Computed values

- La3CoAlS7 (P63): r2SCAN upper limit of the phonon spectrum 490 cm⁻¹, highest long-wavelength LO phonon frequency ωLO 487 cm⁻¹, first moment of the normalized phonon density of states 197 cm⁻¹, Debye temperature ΘD based on the mean phonon frequency ⟨ω⟩ 379 K, maximum phonon gap 67 cm⁻¹, energy of zero-point lattice vibrations 36.7 meV atom⁻¹
- CuScW2O8 (P-1): r2SCAN upper limit of the phonon spectrum 924 cm⁻¹, highest long-wavelength LO phonon frequency ωLO 911 cm⁻¹, first moment of the normalized phonon density of states 373 cm⁻¹, Debye temperature ΘD based on the mean phonon frequency ⟨ω⟩ 716 K, maximum phonon gap 70 cm⁻¹, energy of zero-point lattice vibrations 69.4 meV atom⁻¹
- Ba5(BO3)3(CN) (C2221): r2SCAN upper limit of the phonon spectrum 2120 cm⁻¹, first moment of the normalized phonon density of states 419 cm⁻¹, Debye temperature ΘD based on the mean phonon frequency ⟨ω⟩ 804 K, maximum phonon gap 797 cm⁻¹, energy of zero-point lattice vibrations 77.9 meV atom⁻¹, specific heat capacity at constant volume cV (T = 298 K) 0.389 J/(g K)
- beta-Rb2C2O4: r2SCAN upper limit of the phonon spectrum 1711 cm⁻¹, highest long-wavelength LO phonon frequency ωLO 1711 cm⁻¹, first moment of the normalized phonon density of states 487 cm⁻¹, Debye temperature ΘD based on the mean phonon frequency ⟨ω⟩ 934 K, maximum phonon gap 441 cm⁻¹, energy of zero-point lattice vibrations 90.6 meV atom⁻¹
- half-Heusler YNiBi: r2SCAN upper limit of the phonon spectrum 195 cm⁻¹, highest long-wavelength LO phonon frequency ωLO 192 cm⁻¹, first moment of the normalized phonon density of states 134 cm⁻¹, Debye temperature ΘD based on the mean phonon frequency ⟨ω⟩ 256 K, maximum phonon gap 13 cm⁻¹, energy of zero-point lattice vibrations 24.8 meV atom⁻¹
- NiC4N6 (P42/mnm): r2SCAN upper limit of the phonon spectrum 2353 cm⁻¹, highest long-wavelength LO phonon frequency ωLO 2353 cm⁻¹, first moment of the normalized phonon density of states 661 cm⁻¹, Debye temperature ΘD based on the mean phonon frequency ⟨ω⟩ 1268 K, maximum phonon gap 885 cm⁻¹, energy of zero-point lattice vibrations 122.9 meV atom⁻¹
- MgFeF4 (Cmmm): r²SCAN+U upper limit of the phonon spectrum 601 cm⁻¹, highest long-wavelength LO phonon frequency ωLO 601 cm⁻¹, first moment of the normalized phonon density of states 288 cm⁻¹, Debye temperature ΘD based on the mean phonon frequency ⟨ω⟩ 553 K, maximum phonon gap 0 cm⁻¹, energy of zero-point lattice vibrations 53.6 meV atom⁻¹
- AgPtIrO6 (P-31c): r2SCAN (remark: may be too low, without LO-TO splitting) upper limit of the phonon spectrum 642 cm⁻¹
- Na2SnTeO6 (P21/c): r2SCAN upper limit of the phonon spectrum 817 cm⁻¹, highest long-wavelength LO phonon frequency ωLO 814 cm⁻¹, first moment of the normalized phonon density of states 353 cm⁻¹, Debye temperature ΘD based on the mean phonon frequency ⟨ω⟩ 677 K, maximum phonon gap 95 cm⁻¹, energy of zero-point lattice vibrations 65.6 meV atom⁻¹
- Co2Si (Pnma): r2SCAN upper limit of the phonon spectrum 425 cm⁻¹, first moment of the normalized phonon density of states 258 cm⁻¹, Debye temperature ΘD based on the mean phonon frequency ⟨ω⟩ 496 K, maximum phonon gap 44 cm⁻¹, energy of zero-point lattice vibrations 48.1 meV atom⁻¹, specific heat capacity at constant volume cV (T = 298 K) 0.446 J/(g K)
- MgPdF6 (R-3): r2SCAN upper limit of the phonon spectrum 676 cm⁻¹, highest long-wavelength LO phonon frequency ωLO 676 cm⁻¹, first moment of the normalized phonon density of states 325 cm⁻¹, Debye temperature ΘD based on the mean phonon frequency ⟨ω⟩ 624 K, maximum phonon gap 144 cm⁻¹, energy of zero-point lattice vibrations 60.4 meV atom⁻¹
- HfTiO4 (P-1): r2SCAN upper limit of the phonon spectrum 847 cm⁻¹, highest long-wavelength LO phonon frequency ωLO 829 cm⁻¹, first moment of the normalized phonon density of states 385 cm⁻¹, Debye temperature ΘD based on the mean phonon frequency ⟨ω⟩ 739 K, maximum phonon gap 0 cm⁻¹, energy of zero-point lattice vibrations 71.6 meV atom⁻¹